With r²SCAN, we obtain for Li5BN4 (P4/mmm) a crystallographic density Dx of 1.61 g/cm³, an energy above the lowest-energy combination of other phases of 115 meV atom⁻¹ and a cohesive energy Ec of 3.94 eV per atom.

With r²SCAN+rVV10, we obtain for ZrNb2WO4(AsO4)4 (Pm) a crystallographic density Dx of 4.08 g/cm³, an energy above the lowest-energy combination of other phases of 40 meV atom⁻¹ and a cohesive energy Ec of 5.58 eV per atom.